Computed values

crystal & space group & functional & remark & result & experiment \\
\hline
orthorhombic silicon monoselenide (SiSe) & Pnma & HSE06 & - & calculated direct band gap 0.74 eV & - \\
orthorhombic ordered Mg$_{0.4}$Cd$_{0.2}$Zn$_{0.4}$Se & Cmc2$_{1}$ & HSE06 & - & calculated direct band gap 2.77 eV & - \\
orthorhombic Gd$_{2}$NbO$_{7}$Sc & Imma & HSE06 & - & calculated direct band gap 4.20 eV & - \\
orthorhombic KNbO$_{5}$Ti & Pnma & HSE06 & - & calculated direct band gap 4.60 eV; calculated energy gap including spin-orbit interaction 4.47 eV & band gap 3.6 eV (powder) \\
monoclinic Na$_{2}$O$_{8}$Si$_{3}$Zn & P2$_{1}$ & HSE06 & - & calculated direct band gap 5.86 eV; mass per unit volume 2.97 g/cm³; energy relative to competing phases -1 meV atom⁻¹ & density 2.94 g/cm³ (monoclinic, single crystal) \\
Bi2SiSe4 & R3m & HSE06 & - & calculated direct band gap 0.57 eV & - \\
orthorhombic O$_{5}$Sc$_{2}$Ti & Pnma & HSE06 & - & calculated direct band gap 4.95 eV; mass per unit volume 4.08 g/cm³; energy relative to competing phases 46 meV atom⁻¹ & - \\
monoclinic ordered AgInTe$_{1.5}$Se$_{0.5}$ & C2 & HSE06 & - & calculated direct band gap 0.94 eV & - \\
Cd4Se3S & Pmn21 & HSE06 & - & calculated direct band gap 1.68 eV & - \\
cubic cadmium peroxide & Pa-3 & r2SCANh & - & calculated direct band gap 2.88 eV; mass per unit volume 6.46 g/cm³; energy relative to competing phases 185 meV atom⁻¹ & - \\
HIO3 & P212121 & HSE06+D3 & - & calculated direct band gap 4.79 eV; mass per unit volume 4.78 g/cm³; energy relative to competing phases 3 meV atom⁻¹ & density 4.63 g/cm³ (α) \\
orthorhombic GaPSZn & Pmn2$_{1}$ & HSE06 & - & calculated direct band gap 2.85 eV & - \\
Ruddlesden–Popper Dy$_{2}$O$_{5}$S$_{2}$Ti$_{2}$ & - & HSE06 & 4f levels left out & calculated direct band gap 1.88 eV & - \\
monoclinic Se$_{4}$Sn$_{5}$ & P2$_{1}$/c & HSE06 & - & calculated direct band gap 0.76 eV & - \\
tetragonal ordered Ga$_{0.5}$Al$_{0.5}$Sb & P-4m2 & HSE06 & - & calculated direct band gap 1.22 eV; calculated energy gap including spin-orbit interaction 0.83 eV; mass per unit volume 4.85 g/cm³; energy relative to competing phases 4 meV atom⁻¹ & - \\
monoclinic HfTe$_{3}$Tl$_{2}$ & P2$_{1}$/m & HSE06 & - & calculated direct band gap 0.45 eV & - \\
monoclinic Li$_{5}$O$_{5}$Ta & C2/m & HSE06 & - & calculated direct band gap 5.51 eV & - \\
rhombohedral AlBiO$_{3}$ & R3c & HSE06 & - & calculated direct band gap 4.14 eV; calculated energy gap including spin-orbit interaction 3.71 eV & - \\
tetragonal O$_{4}$TaV & I4$_{1}$md & HSE06 & - & calculated direct band gap 2.81 eV & - \\
tetragonal Li$_{6}$O$_{4}$Zn & P4$_{2}$/nmc & HSE06 & - & calculated direct band gap 5.50 eV & - \\
monazite-type LaAsO4 & P21/c & HSE06 & - & calculated direct band gap 6.47 eV & - \\
monoclinic Bi$_{2}$MnO$_{6}$Pd & C2/c & r2SCAN+U & - & calculated direct band gap 0.63 eV & - \\
LaMnSbO6 & P-31c & HSE06 & - & calculated direct band gap 4.38 eV; calculated energy gap including spin-orbit interaction 4.37 eV & - \\
NbSe2Cl2 & P-1 & HSE06 & - & calculated direct band gap 1.92 eV & - \\
orthorhombic GaK$_{2}$NaP$_{2}$ & Ibam & HSE06 & - & calculated direct band gap 2.12 eV; mass per unit volume 2.52 g/cm³; energy relative to competing phases -46 meV atom⁻¹ & density 2.521 g/cm³ (orthorhombic, X-ray density) \\
CaHg2Se3 & Imm2 & HSE06 & - & calculated direct band gap 1.24 eV & - \\
triclinic Hf$_{3}$Lu$_{4}$O$_{12}$ & P-1 & r2SCAN & - & calculated direct band gap 4.93 eV & - \\
3R-zirconium dichloride & - & HSE06+D3 & - & calculated direct band gap 2.09 eV; calculated energy gap including spin-orbit interaction 1.35 eV; mass per unit volume 4.41 g/cm³; energy relative to competing phases -111 meV atom⁻¹ & - \\
tetragonal Br$_{5}$Cs$_{2}$Sb & I4mm & r2SCANh & - & calculated direct band gap 3.73 eV; mass per unit volume 3.95 g/cm³; energy relative to competing phases 15 meV atom⁻¹ & - \\
cubic Br$_{8}$Na$_{6}$Sn & Fm-3m & HSE06 & - & calculated direct band gap 4.07 eV; mass per unit volume 3.38 g/cm³; energy relative to competing phases 4 meV atom⁻¹ & - \\
tetragonal NbNiO$_{4}$ & I4$_{1}$md & HSE06 & - & calculated direct band gap 2.14 eV & - \\
SrMgSi & Pnma & HSE06 & - & calculated direct band gap 0.40 eV & - \\